Calculated properties

| formula | case | method | remark | result |
|---|---|---|---|---|
| substitutional Be impurity (Ge or Si site) at the Si0.5Ge0.5-on-Si(110) interface | 2D concentration of 0.6×10¹⁴ atoms per cm² | r2SCAN meta-GGA | the alloy is an ordered stand-in | ΔE_seg (bulk Si → interface) -0.61 eV; interface segregation energy with respect to a bulk-like site in Si0.5Ge0.5 0.06 eV |
| As_Si substitutional impurity at the Er3Si5(11-21)∥Si(001) interface | 2D concentration of 0.42×10¹⁴ atoms per cm² | r2SCAN meta-GGA | an idealized interface; this method failed its lab check | ΔE_seg (bulk Si → interface) -1.13 eV; interface segregation energy with respect to a bulk-like site in Er3Si5 -0.48 eV; ΔΦ_Bn (doped − undoped) -0.01 eV |
| Na as an interstitial at the interface of Ge on Si0.25Ge0.75(001) | 1.59×10¹⁴ per cm² | r2SCAN meta-GGA | the alloy is an ordered stand-in | interface segregation energy with respect to a bulk-like site in Si0.25Ge0.75 0.02 eV; ΔE_seg (bulk Ge → interface) -0.04 eV; energy to move the impurity from the Si0.25Ge0.75 interior to the germanium interior 0.06 eV |
| O interstitial at the C54-TiSi2(010)/Si(001) interface | 2D concentration of 1.35×10¹⁴ atoms per cm² | HSE06 hybrid DFT | the contact is strongly strained; an idealized interface; the same calculation in r2SCAN failed its lab check | ΔE_seg (bulk Si → interface) -0.61 eV; interface segregation energy relative to bulk C54-TiSi2 -1.95 eV; solution energy difference of the dopant, C54-TiSi2 minus Si 1.34 eV |
| C_(Ge,Si) at the NiSi0.5Ge0.5(10-1)/Si0.5Ge0.5(111) interface | 2D concentration of 1.88×10¹⁴ atoms per cm² | r2SCAN meta-GGA | another sort of site lies lower; a nearly equal site gives another shift; an idealized interface; this method failed its lab check | interface segregation energy with respect to a bulk-like site in Si0.5Ge0.5 -0.50 eV; interface segregation energy with respect to a bulk-like site in NiSi0.5Ge0.5 -1.52 eV; partition energy in NiSi0.5Ge0.5 relative to Si0.5Ge0.5 1.01 eV; ΔΦ_Bn (doped − undoped) 0.17 eV |
| Ga in place of Ge or Si at the interface of Si0.5Ge0.5 on Si(001) | 0.84×10¹⁴ per cm² | r2SCAN meta-GGA | the alloy is an ordered stand-in | ΔE_seg (bulk Si → interface) -0.24 eV; interface segregation energy with respect to a bulk-like site in Si0.5Ge0.5 0.08 eV |
| F in an interfacial interstitial site of the Ge-on-Si(111) heterostructure | 2D concentration of 1.95×10¹⁴ atoms per cm² | r2SCAN meta-GGA | another sort of site lies lower | ΔE_seg (bulk Si → interface) 0.00 eV; ΔE_seg (bulk Ge → interface) -0.03 eV; solute energy difference (germanium interior minus silicon interior) 0.03 eV |
| Er3Si5(11-21)/Si(001) interface with interstitial Cl | 2D concentration of 1.69×10¹⁴ atoms per cm² | HSE06 hybrid DFT | another sort of site lies lower; a nearly equal site gives another shift; a lone dopant may differ; an idealized interface; the same calculation in r2SCAN failed its lab check | ΔE_seg (bulk Si → interface) -3.89 eV; interface segregation energy with respect to a bulk-like site in Er3Si5 -2.20 eV; partition energy ΔE_part (Er3Si5 − Si) -1.69 eV |
| fluorine interstitial at the interface between type-B NiSi2(111) and Si(111) | 2D concentration of 1.95×10¹⁴ atoms per cm² | r2SCAN meta-GGA | another sort of site lies lower; an idealized interface; this method failed its lab check | ΔE_seg (bulk Si → interface) -0.76 eV; interface segregation energy with respect to a bulk-like site in NiSi2 -2.14 eV; partition energy ΔE_part (NiSi2 − Si) 1.38 eV; ΔΦ_Bn (doped − undoped) -0.53 eV |
| substitutional C on the As or P site at the In0.5Ga0.5As/InP(001) heterointerface | 2D concentration of 0.72×10¹⁴ atoms per cm² | r2SCAN meta-GGA | - | interface segregation energy with respect to a bulk-like site in InP -0.24 eV; interface segregation energy with respect to a bulk-like site in In0.5Ga0.5As 0.07 eV |
| substitutional Sn on the Ga or In site at the In0.5Ga0.5As/InP(001) heterointerface | 2D concentration of 0.72×10¹⁴ atoms per cm² | r2SCAN meta-GGA | - | interface segregation energy with respect to a bulk-like site in InP -0.19 eV; interface segregation energy with respect to a bulk-like site in In0.5Ga0.5As 0.07 eV |
| Sb in place of Ge or Si at the interface of Si0.5Ge0.5 on Si(111) | 1.95×10¹⁴ per cm² | HSE06 hybrid DFT | the alloy is an ordered stand-in | ΔE_seg (bulk Si → interface) 0.01 eV; interface segregation energy with respect to a bulk-like site in Si0.5Ge0.5 -0.06 eV; partition energy ΔE_part (Si0.5Ge0.5 − Si) 0.08 eV |
| substitutional B on the Al or Ga site at the AlAs/GaAs(001) heterointerface | 2D concentration of 0.78×10¹⁴ atoms per cm² | r2SCAN meta-GGA | - | interface segregation energy with respect to a bulk-like site in GaAs 0.00 eV; interface segregation energy with respect to a bulk-like site in AlAs -0.18 eV; change in the band discontinuities ΔE_v and ΔE_c (AlAs minus GaAs) 0.00 eV |
| In_Si at the C49-TiSi2(131)/Si(111) interface | 2D concentration of 0.65×10¹⁴ atoms per cm² | r2SCAN meta-GGA | a nearly equal site gives another shift; an idealized interface; this method failed its lab check | ΔE_seg (bulk Si → interface) -1.31 eV; segregation energy from bulk C49-TiSi2 -1.03 eV; ΔΦ_Bn (doped − undoped) -0.11 eV |
| Sb_Ge at the GaAs/Ge(001) heterointerface | 2D concentration of 0.78×10¹⁴ atoms per cm² | r2SCAN meta-GGA | - | ΔE_seg (bulk Ge → interface) -0.07 eV |
| As_Si substitutional impurity at the Ti5Si3(0001)∥Si(111) interface | 2D concentration of 1.95×10¹⁴ atoms per cm² | r2SCAN meta-GGA | another sort of site lies lower; the contact is strongly strained; the reference site may not be converged; an idealized interface; this method failed its lab check | ΔE_seg (bulk Si → interface) -1.25 eV; interface segregation energy with respect to a bulk-like site in Ti5Si3 -0.19 eV; partition energy ΔE_part (Ti5Si3 − Si) -1.06 eV |